Calculated properties

When an As atom (bonded to 1 Al at 2.47 Å, 1 Ga at 2.53 Å, 1 As at 2.54 Å and 1 In at 2.73 Å; 2.5 Å from the defect's centre; 1.3 Å into the In0.5Ga0.5As from the interface) at an As dangling bond (backed by one Al, one Ga and one In) (charge +1; 1.1 Å into the In0.5Ga0.5As from the interface) in a stack of Al2O3 on As-terminated In0.5Ga0.5As(001) is calculated with HSE06 ΔSCF (remark: atoms' shifts narrowly missed their lab check; one small model of the interface; the alloy is an ordered stand-in), the shift in the arsenic 3d core-electron binding energy from its mean inside the pristine In₀.₅Ga₀.₅As is 0.97 eV. We ran PBE0-D3(BJ)/SMD//B3LYP-D4 on aqueous-phase oxidation of the silicon–hydrogen bond in SiH(OH)₂-H by peroxyacetic acid (explicit solvation by 3 extra waters, 1 molar etchant, oxidation in more than one elementary step) (remark: this method missed its lab check) and found that its Gibbs energy of activation at 25 °C taken as the largest increase from the reactants or any preceding minimum is 78.5 kJ/mol and its log10 of the pseudo-first-order Eyring rate constant per bond in s⁻¹ at 25 °C and 1 mol/L etchant is -1.0. We ran RPBE//r²SCAN+rVV10 on the etch step NF3(g) → F (on 2 Zn) + NF2 (on 1 O) (NF3 breaking its N-F bond) on bare amorphous InGaZnO4 (1.16 nm² cell) (remark: not checked against measurements; one patch of a glass that a learned potential made) and found that its energy change on adsorption of the intact reactant (negative if bound) is 0.14 eV and its relative energy of the product (separated reactants = 0) is -1.39 eV. We ran hybrid DFT (HSE06) on a Mn dopant on a Si site (Mn_Si) in disilicon dinitride oxide (Cmc2₁, no. 36) (charge -1, spin 2, about C1 symmetry, nucleus: Si with 1 O at 1.62 Å and 3 N at 1.68 to 1.74 Å, 3.01 Å from the atom with the most spin) (remark: the isotropic part lacks core polarization) and found that its ²⁹Si Fermi contact term is -6.96 MHz and its ²⁹Si dipolar hyperfine coupling T (A∥ = a_iso + 2T) is -0.72 MHz. We ran hybrid DFT (HSE06) on a N–N defect pair (N_O–N_O) in hexagonal lanthana (P3̄m1, no. 164) (charge +3, spin 1/2, on the O site with 4 La at a mean 2.39 Å and the O site with 4 La at a mean 2.39 Å, about Ci symmetry, nucleus: O with 4 La at 2.38 to 2.46 Å, 2.87 Å from the atom with the most spin, mean of 2 alike) and found that its isotropic ¹⁷O hyperfine constant A_iso is -3.26 MHz, its A_dip(¹⁷O) (A∥ = A_iso + 2A_dip) is -2.01 MHz, its ¹⁷O quadrupole coupling constant is -0.56 MHz, its electric field gradient asymmetry parameter is 0.67, its ∫(ρ↑ − ρ↓) dV over the atom's Voronoi cell is 0.013 electrons and its net p-electron spin within the atom's projector augmented-wave sphere is 0.009 electrons. We ran r²SCAN-D4/SMD//B3LYP-D4 on the reaction of NH₂OH, via its O atom, with the Ga₂O₃ cluster model Ga(OH)₂(H₂O)-OGa(OH)₂(H₂O) that breaks the Ga–O bond in aqueous solution (3 additional explicit water molecules, 1 M etchant, pathway in which the metal first binds the incoming group) (remark: this method missed its lab check; the metal has fewer neighbors than in many solids, so may react far more easily than its film; the metal may hold too few waters; ωB97M-V's barriers on metals are below measured ones; forms with a further bridge, which can be much lower, were left out) and found that its Gibbs energy of activation at 25 °C taken as the largest increase from the reactants or any preceding minimum is 26.4 kJ/mol and its log10 of the pseudo-first-order Eyring rate constant per bond in s⁻¹ at 25 °C and 1 mol/L etchant is 8.2. We ran r²SCAN on HSE06 geometries on an Al–Al defect pair (Al_Ge–Al_Ge) in tetragonal germania (charge 0, spin 1, about Cs symmetry, nucleus: Al with 6 O at 1.85 to 2.02 Å, part of the defect, 2.02 Å from the atom with the most spin) (remark: the isotropic part lacks core polarization) and found that its a_iso(²⁷Al) is -7.32 MHz and its ²⁷Al dipolar hyperfine coupling b (A_∥ = a_iso + 2b) is 0.37 MHz. When a Mo dopant on an Al site (Mo_Al) in ordered In₀.₅Al₀.₅P (P4̄m2, no. 115) (each chemical potential set to the energy per atom of the pure element) is calculated with hybrid DFT (HSE06) (remark: a hybrid suits this metal reservoir poorly; not checked against measurements), the energy of defect formation with the Fermi level at the gap centre is 2.91 eV, the most stable charge state with the Fermi level at midgap is 0.00 e, the defect formation energy at the valence band maximum (q = +1) is 1.77 eV, the defect formation energy at the valence band maximum (q = 0) is 2.91 eV and the defect formation energy at the valence band maximum (q = -1) is 4.62 eV. When an O atom (bonded to 4 Zn; 3.08 Å from the defect) at an O vacancy with one H 2.2 Å away (charge -1; as H on metal; the missing O was bonded to 1 In and 3 Zn; the metals nearest to the vacant site are Zn at 1.6 Å, In at 1.9 Å, Zn at 2.1 Å, Zn at 2.2 Å and Zn at 3.2 Å) in amorphous InZnO_x (In/Zn = 1/3) is calculated with DFT (r2SCAN) (remark: not checked against measurements; a learned potential made the glass; the structure isn't a minimum in HSE06; it may ionize in a larger cell; metals trap two of the electrons, and in HSE06 such forms are almost never as stable as charge +1; without the cell's charged background, about 0.2 eV higher per unit of positive charge; with the core hole its sign may differ), the O 1s binding energy shift in the initial-state approximation, relative to the O mean in the pristine film is -0.22 eV and the O 1s binding energy shift in the initial-state approximation, relative to the same atom without the defect is -0.15 eV. When the pre-reaction complex for the gas-phase abstraction reaction Zn(CH₃)₂ + NH₂ → Zn(CH₂)(CH₃) + NH₃ (total electron spin 1/2) is calculated with ωB97X-D3(BJ), the C–H distance (bond broken in the reaction) is 1.09 angstrom, the MBO(C–H) for the bond broken during the reaction is 0.97, the d(N–H) for the bond formed by the reaction is 3.06 angstrom and the N-H Mayer bond order (bond formed by the reaction) is 0.00. We ran DFT (r2SCAN) on an ordered alloy with Fe on 1 of 16 Mo sites in molybdenum (Im3̄m, no. 229) (Mo₁₅Fe cell in Pm-3m, no net charge) and found that its average cell edge a reduced to the host unit cell is 3.139 angstrom and its Fe magnetic moment is 2.81 Bohr magnetons. We ran r²SCAN+rVV10 on rev-vdW-DF2 geometries on an ordered monolayer of the carboxylic acid C12H25NO2 (R-COOH → RCOO* + H*, R = 11-aminoundecyl, H* on a surface anion) on bare anatase TiO2(101) (2.58 molecules per nm², 1 per cell) (remark: this kind of calculation missed its lab check; such changes were mostly too negative) and found that its change in work function after coating, taken as the vacuum-level step with band bending neglected is -1.32 eV.